DFT results

| Compound | Case | Method | Remark | Result |
|---|---|---|---|---|
| amorphous In-Ga-Zn-O (In:Ga:Zn = 3:1:2) | O atom (bonded to 1 In and 3 Zn; 2.69 Å from the defect) at interstitial H (charge -1; as H on metal; nearest metals In at 1.7 Å, Zn at 2.4 Å, Zn at 2.4 Å, Zn at 2.5 Å and In at 2.8 Å) | LAK on r²SCAN geometries | such values missed their lab check; a learned potential made the glass; usually not the lowest form at this charge | NQCC C_Q for ¹⁷O 3.94 MHz |
| In2O3 with an amorphous structure | O atom (bonded to 4 In; 3.79 Å from the defect) (the lower in coupling of 2 such) at an O vacancy holding two H (charge 0; as two H on metals; the missing O was bonded to 4 In; nearest metals In at 2.0 Å, In at 2.2 Å, In at 2.3 Å, In at 2.6 Å and In at 3.7 Å) | DFT (r2SCAN) | such values missed their lab check; a learned potential made the glass | NQCC C_Q for ¹⁷O -2.16 MHz; asymmetry parameter of the nuclear quadrupole interaction 0.64 |
| low-density amorphous structure of InGaZnO4 at 4.75 grams per cubic centimetre | O atom (bonded to 2 In and 2 Zn at 1.96 to 2.32 Å), pristine structure from quench run 4 | r²SCAN with semicore states | such values missed their lab check; a learned potential made the glass | NQCC C_Q for ¹⁷O -2.90 MHz |
| amorphous In-Ga-Zn oxide (In:Ga:Zn = 2:1:2) | O atom (bonded to 3 In; to 3 In and 1 Ga without the defect; 2.63 Å from the defect) at an O vacancy holding one H (charge -1; as H on metal; the missing O was bonded to 2 In and 2 Zn; nearest metals In at 2.2 Å, In at 2.2 Å, Zn at 2.5 Å, Zn at 2.9 Å and Zn at 3.0 Å) | HSE06 on r²SCAN geometries | such values missed their lab check; a learned potential made the glass; it may ionize in a larger cell; metals trap two of the electrons, and in HSE06 such forms are almost never as stable as charge +1; includes a lasting rearrangement of the glass; the sign means little, as η is near 1 | NQCC C_Q for ¹⁷O 3.40 MHz |